Bi2O2Te(103) (I4/mmm)/SnSb2Te4(0001) (R-3m) stack by r²SCAN+rVV10 with HSE06 band edges → VBM of the film relative to the substrate 0.132 eV, CBM of the film relative to the substrate 0.115 eV
HfSe3(001) (P21/m)/Si(100) (Fd-3m) stack, coincidence cell 2 by r²SCAN+rVV10 with HSE06 band edges → VBM of the film relative to the substrate 0.148 eV, CBM of the film relative to the substrate -0.141 eV
GaSe(0001) (P63/mmc)/TiO2(110) (P42/mnm) stack by r²SCAN+rVV10 with HSE06 band edges → VBM of the film relative to the substrate 2.55 eV, CBM of the film relative to the substrate 0.972 eV
CaHBr(001) (P4/nmm)/SmSF(001) (P4/nmm) stack by r²SCAN+rVV10 with HSE06 band edges (remark: 4f levels left out) → VBM of the film relative to the substrate -0.642 eV, CBM of the film relative to the substrate 2.47 eV
HfO2(001) (P42/nmc)/Ca2Ta2O7(100) (Fd-3m) stack by r²SCAN+rVV10 with HSE06 band edges → VBM of the film relative to the substrate -3.19 eV, CBM of the film relative to the substrate -0.600 eV
SiS2(100) (Ibam)/RhF3(01-12) (R-3c) stack by r²SCAN+rVV10 with HSE06 band edges → VBM of the film relative to the substrate 1.02 eV, CBM of the film relative to the substrate 1.69 eV
InSb(110) (F-43m)/CuInS2(110) (I-42d) stack by r²SCAN+rVV10 with HSE06 band edges → VBM of the film relative to the substrate 0.968 eV, CBM of the film relative to the substrate -0.132 eV
Fm-3m CsH(100) on Fd-3m Si(100), fit 2 by r²SCAN+rVV10 with HSE06 band edges → VBM of the film relative to the substrate 0.212 eV, CBM of the film relative to the substrate 2.32 eV